Calculated properties

pristine (110) surface of rutile TiO<sub>2</sub>, ordered monolayer of the sulfonic acid C12H26O3S (R-SO3H → RSO3* + H*, R = dodecyl, H* on a surface anion), 5.23 molecules per square nanometre, with 2 in the computational cell by rev-vdW-DF2 (remark: sensitive to the slab's thickness; not every molecule is bonded to the surface; protons moved, so the layer isn't quite the equation's product) → tail gauche bond count 0 per cell, ⟨N<sub>bonds</sub>⟩ (molecule–surface) 1 per molecule, average O(molecule)–Ti(surface) bond distance 2.10 Å